First-principles data

According to r²SCAN, calcium scandate (Pnma, orthorhombic) has a lattice thermal conductivity in its best direction at 300 K by the Boltzmann equation in r2SCAN of 11.43 W/(m K).
At the Boltzmann equation in the hybrid HSE06 level, beta-copper pyrovanadate (C2/c, monoclinic) (temperature: 300) (remark: without scattering by spins) shows a mean lattice thermal conductivity at 300 K by the Boltzmann equation in HSE06 of 2.05 W/(m K), a lattice thermal conductivity in its worst direction at 300 K by the Boltzmann equation in HSE06 of 1.09 W/(m K) and a ratio of the best direction's lattice thermal conductivity to the worst's at 300 K by the Boltzmann equation in HSE06 of 2.57.
According to HSE, NaCd2InTe4 (I-42m) has a calculated least direct gap of 1.76 eV.
At the r²SCAN+rVV10 level, ZrSr2Se4 (Pbam, orthorhombic) shows a density of 4.91 g/cm³ and a cohesive energy of 4.96 eV/atom.
According to r²SCAN, the (211) facet of Zn3Ta3N (Fd-3m, cubic) has a surface energy of 2.3 J/m2.
According to r²SCAN, TaBaS3 (P6_3/mmc, hexagonal) has a root-mean-square Fermi velocity of 4.88 10⁵ m/s, a plasma frequency along a of 1.40 eV, a plasma frequency along b of 1.40 eV and a plasma frequency along c of 3.81 eV.
At the r²SCAN level, CdAg2SiTe2Se2 (P1, triclinic) shows a density of 5.60 g/cm³, an energy above competing phases of 47 meV/atom and a cohesive energy of 2.96 eV/atom.
At the r²SCAN+rVV10 level, imiterite (HgAg2S2) shows a lattice thermal conductivity in its best direction at 300 K by the Boltzmann equation in r2SCAN of 0.55 W/(m K).
According to strained cells' levels (r²SCAN, without spin-orbit coupling), Cu2CdSiTe2S2 (C2) has a holes' deformation potential of 1.8 eV.
At the r²SCAN level, the (01-18) facet of SrAl2O7B2 (R-3c, rhombohedral) shows an ionization energy of 6.9 eV.
At the Boltzmann equation in r²SCAN level, AlSc3O6 (R-3, rhombohedral) shows a share of the lattice thermal conductivity that is tunnelling between modes at 300 K by the Boltzmann equation in r2SCAN of 4.49 %, a ratio of the best direction's lattice thermal conductivity to the worst's at 300 K by the Boltzmann equation in r2SCAN of 1.13, a lattice thermal conductivity in its worst direction at 300 K by the Boltzmann equation in r2SCAN of 16.11 W/(m K), a mean width of the phonons, as a share of their frequency, at 300 K by the Boltzmann equation in r2SCAN of 1.11 % and a mean lattice thermal conductivity in r2SCAN at 300 K of 17.51 W/(m K).
At the r²SCAN, of the electrons alone, at long wavelengths level, Bi2TeS2 (R3m, rhombohedral) shows a birefringence of 0.938 and a refractive index of 3.870.
According to HSEsol, SnCdSbP (Cc, monoclinic) has a calculated least direct gap of 0.62 eV, a calculated band gap with spin-orbit coupling of 0.54 eV, a density of 5.53 g/cm³ and an energy above competing phases of 21 meV/atom.
At the r²SCAN+U level, Fe3P6O20 (C2221) shows a density of 2.72 g/cm³ and an energy above competing phases of 47 meV/atom.
At the r²SCAN level, Lu3B5O12 (Pmna, orthorhombic) shows a net magnetic moment of 0.0 μB/atom.
At the r²SCAN level, Cu2GeTeSe2 (Imm2) shows a volume of 23 Å³/atom.
At the r²SCAN level, Pb2K2O3 (I2_13, cubic) shows a shear modulus of 15 GPa and a Young's modulus of 38 GPa.
According to r²SCAN, AlB2-type manganese diboride has a density of 5.37 g/cm³, an energy above competing phases of -1 meV/atom, a cohesive energy of 5.52 eV/atom and a states at Fermi level of 0.08 per eV per atom. Experiment gives it a density of 5.3 g/cm³ (hexagonal, 298 K).
According to r²SCAN, ordered InSb0.5P0.5 (I-42d, tetragonal) has an electron-phonon coupling λ with 0.05 holes per atom in r2SCAN of 0.244, a logarithmic mean energy of the phonons that couple with 0.05 holes per atom in r2SCAN of 11.7 meV, a superconducting temperature by anisotropic theory with 0.05 holes per atom in r2SCAN of 0.0 K and a superconducting temperature with 0.05 holes per atom in r2SCAN of 0.0 K.
According to Boltzmann equation in r²SCAN+rVV10, with Al's mass set to 69.7, aluminum monoselenide (R3m, rhombohedral) (temperature: 300, mass of: Al, mass: 69.7) has a mean lattice thermal conductivity at 300 K by the Boltzmann equation in r2SCAN, with one element's mass changed of 17.90 W/(m K), a lattice thermal conductivity in its best direction at 300 K by the Boltzmann equation in r2SCAN, with one element's mass changed of 26.01 W/(m K), a lattice thermal conductivity in its worst direction at 300 K by the Boltzmann equation in r2SCAN, with one element's mass changed of 1.69 W/(m K), a ratio of the best direction's lattice thermal conductivity to the worst's at 300 K by the Boltzmann equation in r2SCAN, with one element's mass changed of 15.42, a mean lattice thermal conductivity with one isotope of each element at 300 K by the Boltzmann equation in r2SCAN, with one element's mass changed of 18.64 W/(m K) and a mean width of the phonons, as a share of their frequency, at 300 K by the Boltzmann equation in r2SCAN, with one element's mass changed of 0.67 %.
According to Boltzmann equation in r²SCAN, with Cd's mass set to 24.3, barium cadmium tantalate (P-3m1, trigonal) (temperature: 300, mass of: Cd, mass: 24.3) has a mean lattice thermal conductivity at 300 K by the Boltzmann equation in r2SCAN, with one element's mass changed of 2.25 W/(m K), a lattice thermal conductivity in its best direction at 300 K by the Boltzmann equation in r2SCAN, with one element's mass changed of 2.56 W/(m K), a lattice thermal conductivity in its worst direction at 300 K by the Boltzmann equation in r2SCAN, with one element's mass changed of 1.62 W/(m K), a ratio of the best direction's lattice thermal conductivity to the worst's at 300 K by the Boltzmann equation in r2SCAN, with one element's mass changed of 1.58, a mean lattice thermal conductivity with one isotope of each element at 300 K by the Boltzmann equation in r2SCAN, with one element's mass changed of 2.25 W/(m K) and a mean width of the phonons, as a share of their frequency, at 300 K by the Boltzmann equation in r2SCAN, with one element's mass changed of 4.40 %.
According to r²SCAN, FeCu3S4 (I-42m, tetragonal) has a calculated band gap of 0.0 eV.
At the AMSET without the carriers' screening of phonons (r²SCAN's bands fitted to HSE06's, with spin-orbit coupling) level, ordered GaSb0.25As0.75 (P-43m, cubic) shows a mobility with 10¹⁹ electrons per cm³ at 600 K by AMSET of 697 cm²/(V s).
At the full matrix elements in PBEsol, on HSE06's bands level, 1T-SnSe2 (P-3m1) shows an electron mobility from full matrix elements of 92 cm²/(V s).
At the r²SCAN level, GaCuY2Ge2 (Pmm2, orthorhombic) shows a volume of 20 Å³/atom.
According to Meep, on r²SCAN+U with the gap of HSE06, TiNiLa2O6 (P2_1/c, monoclinic) has a wire-grid extinction ratio at 365 nm of 0.1 dB and a wire-grid transmittance at 365 nm of 96 %.
According to HSE, V2LiF7 (C2/c, monoclinic) has a calculated least direct gap of 3.32 eV.
At the r²SCAN level, GaMg2SbN4 (Pmn2_1, orthorhombic) shows a density of 4.79 g/cm³, an energy above competing phases of 0 meV/atom and a cohesive energy of 4.06 eV/atom.
At the r²SCAN level, MgHgSe2 (I-42d) (carriers: holes, per-atom: 0.1) shows a superconducting temperature with 0.1 holes per atom in r2SCAN of 0.4 K, a superconducting temperature by anisotropic theory with 0.1 holes per atom in r2SCAN of 0.4 K, an electron-phonon coupling λ with 0.1 holes per atom in r2SCAN of 0.45 and a logarithmic mean energy of the phonons that couple with 0.1 holes per atom in r2SCAN of 5.6 meV.
According to r²SCAN, LaReN3 (R-3c) has a volume of 12 Å³/atom.
According to r²SCAN, GaCo3Zr2 (P6_3/mmc, hexagonal) has a largest atomic moment of 1.58 μB, a magnetisation of 0.00 T, a size of the spin polarisation at Fermi level of 0.00 % and a lead of parallel spins over the best other order of -16 meV per magnetic atom.
According to r²SCAN+U, C-type iron(III) metaphosphate has a lowest optical vibration of 58 cm⁻¹.